First-principles data

Compound & System & Method & Remark & Stable charge state at the VBM of 4H-SiC [e] & Stable charge q for a Fermi energy at the 4H-SiC conduction-band edge [e] \\
\hline
Si on C's site near the interface of nitrided SiO2 on the polar faces of 4H-SiC & 0.7 Å into the 4H-SiC from interface 1, the Si face, (0001), of 4H-SiC against nitrided SiO2, at a site bonded to 4 Si & HSE06 & one site in one model; shallow levels aren't counted; includes a wider rearrangement of the stack & 2 & 0.00 \\